Calculated properties

According to DFT-PBEsol, TiVC2 (space group R-3m) has a magnetic moment per atom of 0.00 Bohr magnetons per atom.
According to DFT-r2SCAN, hexagonal Ca1 Ga2 Rh3 (space group P6/mmm) has a r2SCAN square-wire resistivity ρ (w = 8 nm, T = 300 K) of 12.5 uOhm cm.
At the DFT-r2SCAN level, tetragonal Cu3 Ga3 Ge4 Hg2 Te16 (space group P-4) shows an elastic shear modulus of 17 GPa and a Young's modulus E of 44 GPa.
According to DFT-r2SCAN, monoclinic N3 P1 Si1 (space group Cc) has a magnetic moment per atom of 0.00 Bohr magnetons per atom.
At the HSE06+D3 level, rhombohedral Sc1 Si1 Te3 (space group R-3) shows a calculated minimum vertical gap between the valence and conduction bands of 1.59 eV, a mass density of 5.37 g/cm³ and an energy relative to the most stable decomposition products of -52 meV atom⁻¹.
According to r²SCAN+U, orthorhombic Mg1 Ni1 O2 (space group Imma) (remark: without scattering by spins) has a BTE-calculated LTC along the a axis at 300 K using r2SCAN+U of 38.82 W/m·K, a lattice contribution to the thermal conductivity along b at 300 K (Peierls–Boltzmann equation, r2SCAN with a Hubbard U correction) of 38.36 W/m·K, a κL along c at 300 K (r2SCAN+U, phonon BTE) of 36.20 W/m·K, a largest eigenvalue of κ_lat (r2SCAN+U, phonon BTE, T = 300 K) of 38.82 W/m·K and a κl,avg (300 K, isotopically pure, BTE, r²SCAN+U) of 38.74 W/m·K.
At the DFT-r2SCAN level, tetragonal B4 V3 (space group P-4m2) shows a mass density of 5.52 g/cm³, an energy relative to the most stable decomposition products of -12 meV atom⁻¹, an E_coh per atom of 6.42 eV per atom and a DOS(EF) of 0.30 per eV per atom. In experiments on B4 V3 (Immm), the density is 5.5 g/cm³ (specific gravity).
At the DFT-r2SCAN level, Cu3Zn2AsO6 (space group R-3c) shows a magnetic moment per atom of 0.00 Bohr magnetons per atom.
According to DFT-r2SCAN, triclinic Hg2 O3 V1 (space group P-1) has a bulk elastic modulus of 37 GPa.
At the DFT-PBEsol level, MgAlZr6N8 (space group P3m1) shows a mass density of 6.36 g/cm³, an energy relative to the most stable decomposition products of 58 meV atom⁻¹ and a DOS(EF) of 0.22 per eV per atom.
At the r²SCAN+rVV10 level, rhombohedral La3 Li2 Se4 (space group R-3m) shows a volume per atom of 24.8 A^3/atom.
At the Boltzmann transport with scattering in proportion to the density of states (r²SCAN's bands fitted to HSE06's, with spin-orbit coupling) level, rhombohedral Bi2 Cd1 Te4 (space group R-3m) (temperature: 600, bands: hse06, doping: 19) shows a thermoelectric power for 10¹⁹ electrons/cm³ at 600 K in the DOS scattering model of -81 μV/K and a thermopower at 600 K for 10¹⁹ cm⁻³ hole doping with a scattering rate proportional to the density of states of -29 μV/K.
According to DFT-r2SCAN, La2Zn17 (space group R-3m) has a phonon-limited resistivity at 300 K along the most conductive direction (r2SCAN) of 19.03 uOhm cm, a ratio of the largest to the smallest principal resistivity calculated with r2SCAN of 1.11, an electrical resistivity due to phonon scattering at 77 K, calculated with Ziman's formula and the r2SCAN functional of 3.66 uOhm cm, a phonon-limited (1/ρ)(dρ/dT) at T = 300 K from r2SCAN of 0.352 % per K, a τ_Drude(300 K) of 14.5 fs and a r2SCAN plasma frequency of 4.07 eV.
At the DFT-r2SCAN level, tetragonal Al1 Au5 Zn4 (space group P4/mmm) shows a bulk elastic modulus of 137 GPa.
At the DFT-HSE06 level, tetragonal Mg5 S1 Te4 (space group I-4m2) (temperature: 300) shows a HSE06 κph(300 K) along the crystallographic c axis from the Peierls–Boltzmann equation of 6.15 W/m·K.
According to phonons alone in r²SCAN, at 300 K, hexagonal SrC6H (space group P-6m2) has a mean free path of conduction electrons at 300 K with the r2SCAN meta-GGA of 16.5 nm.